Within transition-state theory on RPBE, a single W adatom on two layers of pseudomorphic Ru on Cu(111) (remark: not checked against measurements; the adatom is partly embedded, or the surface buckles under it; probably depends on the cell's size; the added element's arrangement is assumed; the prefactor is assumed, and may be tenfold off) is found to have a k_hop per path along the easiest direction (T = 25 °C) of 1.5e-06 s⁻¹, a k_hop per path along the easiest direction (T = 100 °C) of 0.010 s⁻¹, a k_hop per path along the easiest direction (T = 250 °C) of 270 s⁻¹ and a k_hop per path along the easiest direction (T = 400 °C) of 80000 s⁻¹.
a lone Ta ad-atom on Au(111) was studied in transition-state theory on PBEsol (remark: the same calculation in r2SCAN+rVV10 missed its lab check on barriers; the adatom is metastable, as it's lower once it enters or rearranges the surface; the prefactor is assumed, and may be tenfold off; only a scale, as the barrier is under 3 kT), where its k_hop per path along the easiest direction (T = 250 °C) equals 1.3e+12 s⁻¹ and its k_hop per path along the easiest direction (T = 400 °C) equals 2.6e+12 s⁻¹.
one Al atom adsorbed on the Rh(111) slab with an applied equibiaxial tensile strain of 1.5% was studied in transition-state theory on r2SCAN+rVV10 with PBEsol's prefactor (remark: not checked against measurements; the slab's magnetism may be an artefact), where its k_hop per path along the easiest direction (T = 25 °C) equals 5.4e+08 s⁻¹, its k_hop per path along the easiest direction (T = 100 °C) equals 3.3e+09 s⁻¹, its k_hop per path along the easiest direction (T = 250 °C) equals 2.6e+10 s⁻¹ and its k_hop per path along the easiest direction (T = 400 °C) equals 8e+10 s⁻¹.
Within transition-state theory on PBEsol with r2SCAN+rVV10's prefactor, a lone Sn ad-atom on Mo(211) (remark: the same calculation in r2SCAN+rVV10 missed its lab check on barriers) is found to have a k_hop per path along the easiest direction (T = 25 °C) of 740000 s⁻¹, a k_hop per path along the easiest direction (T = 100 °C) of 1.4e+07 s⁻¹, a k_hop per path along the easiest direction (T = 250 °C) of 4.2e+08 s⁻¹ and a k_hop per path along the easiest direction (T = 400 °C) of 2.7e+09 s⁻¹.
a lone Zr ad-atom on Al(111) was studied in transition-state theory on r2SCAN+rVV10 (remark: this method missed its lab check on barriers), where its k_hop per path along the easiest direction (T = 25 °C) equals 2e+10 s⁻¹ and its k_hop per path along the easiest direction (T = 100 °C) equals 4.8e+10 s⁻¹.